DFT results

* MgBe₂Te₃ (Cmc2₁), temperature: 300, mass of: Be, mass: 112.4: Boltzmann equation in r2SCAN+rVV10, with Be's mass set to 112.4 mean lattice thermal conductivity at 300 K by the Boltzmann equation in r2SCAN, with one element's mass changed 9.31 W/(m K), lattice thermal conductivity in its best direction at 300 K by the Boltzmann equation in r2SCAN, with one element's mass changed 9.98 W/(m K), lattice thermal conductivity in its worst direction at 300 K by the Boltzmann equation in r2SCAN, with one element's mass changed 8.60 W/(m K), ratio of the best direction's lattice thermal conductivity to the worst's at 300 K by the Boltzmann equation in r2SCAN, with one element's mass changed 1.16, mean lattice thermal conductivity with one isotope of each element at 300 K by the Boltzmann equation in r2SCAN, with one element's mass changed 9.52 W/(m K), mean width of the phonons, as a share of their frequency, at 300 K by the Boltzmann equation in r2SCAN, with one element's mass changed 0.60 %
* PdTeIBr (P1̄), temperature: 300, mass of: Br, mass: 35.5: Boltzmann equation in r2SCAN+rVV10, with Br's mass set to 35.5 mean lattice thermal conductivity at 300 K by the Boltzmann equation in r2SCAN, with one element's mass changed 1.87 W/(m K), lattice thermal conductivity in its best direction at 300 K by the Boltzmann equation in r2SCAN, with one element's mass changed 3.02 W/(m K), lattice thermal conductivity in its worst direction at 300 K by the Boltzmann equation in r2SCAN, with one element's mass changed 0.71 W/(m K), ratio of the best direction's lattice thermal conductivity to the worst's at 300 K by the Boltzmann equation in r2SCAN, with one element's mass changed 4.25, mean lattice thermal conductivity with one isotope of each element at 300 K by the Boltzmann equation in r2SCAN, with one element's mass changed 1.88 W/(m K), mean width of the phonons, as a share of their frequency, at 300 K by the Boltzmann equation in r2SCAN, with one element's mass changed 2.00 %
* LaHBr₂ (P6₃/mmc), temperature: 300, mass of: H, mass: 6.0: Boltzmann equation in r2SCAN+rVV10, with H's mass set to 6 mean lattice thermal conductivity at 300 K by the Boltzmann equation in r2SCAN, with one element's mass changed 6.25 W/(m K), lattice thermal conductivity in its best direction at 300 K by the Boltzmann equation in r2SCAN, with one element's mass changed 8.77 W/(m K), lattice thermal conductivity in its worst direction at 300 K by the Boltzmann equation in r2SCAN, with one element's mass changed 1.22 W/(m K), ratio of the best direction's lattice thermal conductivity to the worst's at 300 K by the Boltzmann equation in r2SCAN, with one element's mass changed 7.21, mean lattice thermal conductivity with one isotope of each element at 300 K by the Boltzmann equation in r2SCAN, with one element's mass changed 6.32 W/(m K), mean width of the phonons, as a share of their frequency, at 300 K by the Boltzmann equation in r2SCAN, with one element's mass changed 0.92 %
* Zn3BeTe4 (I-42m), temperature: 300, mass of: Be, mass: 65.4: Boltzmann equation in r2SCAN, with Be's mass set to 65.4 mean lattice thermal conductivity at 300 K by the Boltzmann equation in r2SCAN, with one element's mass changed 14.27 W/(m K), lattice thermal conductivity in its best direction at 300 K by the Boltzmann equation in r2SCAN, with one element's mass changed 14.52 W/(m K), lattice thermal conductivity in its worst direction at 300 K by the Boltzmann equation in r2SCAN, with one element's mass changed 13.77 W/(m K), ratio of the best direction's lattice thermal conductivity to the worst's at 300 K by the Boltzmann equation in r2SCAN, with one element's mass changed 1.05, mean lattice thermal conductivity with one isotope of each element at 300 K by the Boltzmann equation in r2SCAN, with one element's mass changed 14.82 W/(m K), mean width of the phonons, as a share of their frequency, at 300 K by the Boltzmann equation in r2SCAN, with one element's mass changed 0.69 %
* AcOCl (P4/nmm), temperature: 300, mass of: O, mass: 32.0: Boltzmann equation in r2SCAN, with O's mass set to 32 mean lattice thermal conductivity at 300 K by the Boltzmann equation in r2SCAN, with one element's mass changed 4.60 W/(m K), lattice thermal conductivity in its best direction at 300 K by the Boltzmann equation in r2SCAN, with one element's mass changed 5.93 W/(m K), lattice thermal conductivity in its worst direction at 300 K by the Boltzmann equation in r2SCAN, with one element's mass changed 1.94 W/(m K), ratio of the best direction's lattice thermal conductivity to the worst's at 300 K by the Boltzmann equation in r2SCAN, with one element's mass changed 3.06, mean lattice thermal conductivity with one isotope of each element at 300 K by the Boltzmann equation in r2SCAN, with one element's mass changed 4.63 W/(m K), mean width of the phonons, as a share of their frequency, at 300 K by the Boltzmann equation in r2SCAN, with one element's mass changed 1.77 %
* Ca₂Hf₇O₁₆ (R3̄), temperature: 300, mass of: Ca, mass: 87.6: Boltzmann equation in r2SCAN, with Ca's mass set to 87.6 mean lattice thermal conductivity at 300 K by the Boltzmann equation in r2SCAN, with one element's mass changed 4.65 W/(m K), lattice thermal conductivity in its best direction at 300 K by the Boltzmann equation in r2SCAN, with one element's mass changed 4.69 W/(m K), lattice thermal conductivity in its worst direction at 300 K by the Boltzmann equation in r2SCAN, with one element's mass changed 4.63 W/(m K), ratio of the best direction's lattice thermal conductivity to the worst's at 300 K by the Boltzmann equation in r2SCAN, with one element's mass changed 1.01, mean lattice thermal conductivity with one isotope of each element at 300 K by the Boltzmann equation in r2SCAN, with one element's mass changed 4.66 W/(m K), mean width of the phonons, as a share of their frequency, at 300 K by the Boltzmann equation in r2SCAN, with one element's mass changed 2.86 %
* magnesium hafnate (R3c), temperature: 300, mass of: Mg, mass: 97.0: Boltzmann equation in r2SCAN, with Mg's mass set to 97 mean lattice thermal conductivity at 300 K by the Boltzmann equation in r2SCAN, with one element's mass changed 10.56 W/(m K), lattice thermal conductivity in its best direction at 300 K by the Boltzmann equation in r2SCAN, with one element's mass changed 11.41 W/(m K), lattice thermal conductivity in its worst direction at 300 K by the Boltzmann equation in r2SCAN, with one element's mass changed 10.13 W/(m K), ratio of the best direction's lattice thermal conductivity to the worst's at 300 K by the Boltzmann equation in r2SCAN, with one element's mass changed 1.13, mean lattice thermal conductivity with one isotope of each element at 300 K by the Boltzmann equation in r2SCAN, with one element's mass changed 10.70 W/(m K), mean width of the phonons, as a share of their frequency, at 300 K by the Boltzmann equation in r2SCAN, with one element's mass changed 1.96 %
* MgZnTe₂ (P4̄m2), temperature: 300, mass of: Mg, mass: 9.0: Boltzmann equation in r2SCAN+rVV10, with Mg's mass set to 9 mean lattice thermal conductivity at 300 K by the Boltzmann equation in r2SCAN, with one element's mass changed 11.17 W/(m K), lattice thermal conductivity in its best direction at 300 K by the Boltzmann equation in r2SCAN, with one element's mass changed 11.68 W/(m K), lattice thermal conductivity in its worst direction at 300 K by the Boltzmann equation in r2SCAN, with one element's mass changed 10.15 W/(m K), ratio of the best direction's lattice thermal conductivity to the worst's at 300 K by the Boltzmann equation in r2SCAN, with one element's mass changed 1.15, mean lattice thermal conductivity with one isotope of each element at 300 K by the Boltzmann equation in r2SCAN, with one element's mass changed 11.60 W/(m K), mean width of the phonons, as a share of their frequency, at 300 K by the Boltzmann equation in r2SCAN, with one element's mass changed 0.98 %
* Sc₂In₄O₉ (P3̄c1), temperature: 300, mass of: Sc, mass: 114.8: Boltzmann equation in r2SCAN, with Sc's mass set to 114.8 mean lattice thermal conductivity at 300 K by the Boltzmann equation in r2SCAN, with one element's mass changed 13.00 W/(m K), lattice thermal conductivity in its best direction at 300 K by the Boltzmann equation in r2SCAN, with one element's mass changed 13.33 W/(m K), lattice thermal conductivity in its worst direction at 300 K by the Boltzmann equation in r2SCAN, with one element's mass changed 12.83 W/(m K), ratio of the best direction's lattice thermal conductivity to the worst's at 300 K by the Boltzmann equation in r2SCAN, with one element's mass changed 1.04, mean lattice thermal conductivity with one isotope of each element at 300 K by the Boltzmann equation in r2SCAN, with one element's mass changed 13.09 W/(m K), mean width of the phonons, as a share of their frequency, at 300 K by the Boltzmann equation in r2SCAN, with one element's mass changed 1.96 %
* MgSiAsP (I2₁2₁2₁), temperature: 300, mass of: Si, mass: 116.2: Boltzmann equation in r2SCAN, with Si's mass set to 116.2 mean lattice thermal conductivity at 300 K by the Boltzmann equation in r2SCAN, with one element's mass changed 16.08 W/(m K), lattice thermal conductivity in its best direction at 300 K by the Boltzmann equation in r2SCAN, with one element's mass changed 16.50 W/(m K), lattice thermal conductivity in its worst direction at 300 K by the Boltzmann equation in r2SCAN, with one element's mass changed 15.62 W/(m K), ratio of the best direction's lattice thermal conductivity to the worst's at 300 K by the Boltzmann equation in r2SCAN, with one element's mass changed 1.06, mean lattice thermal conductivity with one isotope of each element at 300 K by the Boltzmann equation in r2SCAN, with one element's mass changed 16.33 W/(m K), mean width of the phonons, as a share of their frequency, at 300 K by the Boltzmann equation in r2SCAN, with one element's mass changed 0.74 %
* ZnSnAsP (I2₁2₁2₁), temperature: 300, mass of: Sn, mass: 28.1: Boltzmann equation in r2SCAN, with Sn's mass set to 28.1 mean lattice thermal conductivity at 300 K by the Boltzmann equation in r2SCAN, with one element's mass changed 15.76 W/(m K), lattice thermal conductivity in its best direction at 300 K by the Boltzmann equation in r2SCAN, with one element's mass changed 16.47 W/(m K), lattice thermal conductivity in its worst direction at 300 K by the Boltzmann equation in r2SCAN, with one element's mass changed 14.79 W/(m K), ratio of the best direction's lattice thermal conductivity to the worst's at 300 K by the Boltzmann equation in r2SCAN, with one element's mass changed 1.11, mean lattice thermal conductivity with one isotope of each element at 300 K by the Boltzmann equation in r2SCAN, with one element's mass changed 16.28 W/(m K), mean width of the phonons, as a share of their frequency, at 300 K by the Boltzmann equation in r2SCAN, with one element's mass changed 0.85 %
* Ca2Ga2SeS4 (P-3m1), temperature: 300, mass of: Se, mass: 32.1: Boltzmann equation in r2SCAN+rVV10, with Se's mass set to 32.1 mean lattice thermal conductivity at 300 K by the Boltzmann equation in r2SCAN, with one element's mass changed 8.01 W/(m K), lattice thermal conductivity in its best direction at 300 K by the Boltzmann equation in r2SCAN, with one element's mass changed 11.13 W/(m K), lattice thermal conductivity in its worst direction at 300 K by the Boltzmann equation in r2SCAN, with one element's mass changed 1.76 W/(m K), ratio of the best direction's lattice thermal conductivity to the worst's at 300 K by the Boltzmann equation in r2SCAN, with one element's mass changed 6.32, mean lattice thermal conductivity with one isotope of each element at 300 K by the Boltzmann equation in r2SCAN, with one element's mass changed 8.15 W/(m K), mean width of the phonons, as a share of their frequency, at 300 K by the Boltzmann equation in r2SCAN, with one element's mass changed 1.18 %
* Zn₃BeS₄ (R3m), temperature: 300, mass of: Be, mass: 65.4: Boltzmann equation in r2SCAN, with Be's mass set to 65.4 mean lattice thermal conductivity at 300 K by the Boltzmann equation in r2SCAN, with one element's mass changed 14.41 W/(m K), lattice thermal conductivity in its best direction at 300 K by the Boltzmann equation in r2SCAN, with one element's mass changed 15.86 W/(m K), lattice thermal conductivity in its worst direction at 300 K by the Boltzmann equation in r2SCAN, with one element's mass changed 13.68 W/(m K), ratio of the best direction's lattice thermal conductivity to the worst's at 300 K by the Boltzmann equation in r2SCAN, with one element's mass changed 1.16, mean lattice thermal conductivity with one isotope of each element at 300 K by the Boltzmann equation in r2SCAN, with one element's mass changed 15.06 W/(m K), mean width of the phonons, as a share of their frequency, at 300 K by the Boltzmann equation in r2SCAN, with one element's mass changed 1.87 %
* Al2Te3 (Cc), temperature: 300, mass of: Al, mass: 67.0: Boltzmann equation in r2SCAN+rVV10, with Al's mass set to 67 mean lattice thermal conductivity at 300 K by the Boltzmann equation in r2SCAN, with one element's mass changed 2.99 W/(m K), lattice thermal conductivity in its best direction at 300 K by the Boltzmann equation in r2SCAN, with one element's mass changed 3.80 W/(m K), lattice thermal conductivity in its worst direction at 300 K by the Boltzmann equation in r2SCAN, with one element's mass changed 2.52 W/(m K), ratio of the best direction's lattice thermal conductivity to the worst's at 300 K by the Boltzmann equation in r2SCAN, with one element's mass changed 1.51, mean lattice thermal conductivity with one isotope of each element at 300 K by the Boltzmann equation in r2SCAN, with one element's mass changed 3.03 W/(m K), mean width of the phonons, as a share of their frequency, at 300 K by the Boltzmann equation in r2SCAN, with one element's mass changed 1.02 %
* bismoclite (bismuth oxychloride), temperature: 300, mass of: Cl, mass: 126.9: Boltzmann equation in r2SCAN+rVV10, with Cl's mass set to 126.9 mean lattice thermal conductivity at 300 K by the Boltzmann equation in r2SCAN, with one element's mass changed 3.92 W/(m K), lattice thermal conductivity in its best direction at 300 K by the Boltzmann equation in r2SCAN, with one element's mass changed 5.29 W/(m K), lattice thermal conductivity in its worst direction at 300 K by the Boltzmann equation in r2SCAN, with one element's mass changed 1.17 W/(m K), ratio of the best direction's lattice thermal conductivity to the worst's at 300 K by the Boltzmann equation in r2SCAN, with one element's mass changed 4.52, mean lattice thermal conductivity with one isotope of each element at 300 K by the Boltzmann equation in r2SCAN, with one element's mass changed 3.96 W/(m K), mean width of the phonons, as a share of their frequency, at 300 K by the Boltzmann equation in r2SCAN, with one element's mass changed 3.00 %
* Cu₂HgSiSe₃S (Cm), temperature: 300, mass of: Se, mass: 127.6: Boltzmann equation in r2SCAN+rVV10, with Se's mass set to 127.6 mean lattice thermal conductivity at 300 K by the Boltzmann equation in r2SCAN, with one element's mass changed 1.33 W/(m K), lattice thermal conductivity in its best direction at 300 K by the Boltzmann equation in r2SCAN, with one element's mass changed 1.49 W/(m K), lattice thermal conductivity in its worst direction at 300 K by the Boltzmann equation in r2SCAN, with one element's mass changed 1.05 W/(m K), ratio of the best direction's lattice thermal conductivity to the worst's at 300 K by the Boltzmann equation in r2SCAN, with one element's mass changed 1.42, mean lattice thermal conductivity with one isotope of each element at 300 K by the Boltzmann equation in r2SCAN, with one element's mass changed 1.34 W/(m K), mean width of the phonons, as a share of their frequency, at 300 K by the Boltzmann equation in r2SCAN, with one element's mass changed 3.60 %